DFT results

Within r2SCAN, SrBe<sub>4</sub>O<sub>5</sub> in C2, #5 is found to have an electronic contribution to the dielectric constant from r2SCAN of 2.94.
Within r2SCAN, Li<sub>2</sub>BeF<sub>4</sub> in P-3m1, #164 is found to have an electronic contribution to the dielectric constant from r2SCAN of 1.90.
TlCaF<sub>3</sub> in Pm-3m, #221 was studied in r2SCAN, where its electronic contribution to the dielectric constant from r2SCAN equals 2.75.
LiLuO<sub>2</sub> in Pnma, #62 was studied in r2SCAN, where its electronic contribution to the dielectric constant from r2SCAN equals 3.61.
In the lab, ZnTe (F-43m) shows an electronic permittivity of 7.28 (300 K). sphalerite ZnTe was studied in r2SCAN, where its electronic contribution to the dielectric constant from r2SCAN equals 7.82.
Within r2SCAN, Y(OH)F2·H2O in Pbcm is found to have an electronic contribution to the dielectric constant from r2SCAN of 2.48.
Within r2SCAN, Hg<sub>2</sub>Nb<sub>2</sub>O<sub>7</sub> in Fd-3m, #227 is found to have an electronic contribution to the dielectric constant from r2SCAN of 6.91.
Within r2SCAN, Li<sub>2</sub>MgTiO<sub>4</sub> in P4<sub>1</sub>22, #91 is found to have an electronic contribution to the dielectric constant from r2SCAN of 3.98.
Within r2SCAN, magnesite (MgCO<sub>3</sub>) is found to have an electronic contribution to the dielectric constant from r2SCAN of 2.67.
Within r2SCAN, CaMgRhH<sub>5</sub> in P4/nmm, #129 is found to have an electronic contribution to the dielectric constant from r2SCAN of 6.70.
Mg<sub>2</sub>AlSbSe<sub>5</sub> in P3m1, #156 was studied in r2SCAN, where its electronic contribution to the dielectric constant from r2SCAN equals 7.88.
In the lab, Y2O3 (Ia-3) shows an electronic permittivity of 3.64. Y<sub>2</sub>O<sub>3</sub> in R-3c, #167 was studied in r2SCAN, where its electronic contribution to the dielectric constant from r2SCAN equals 3.86.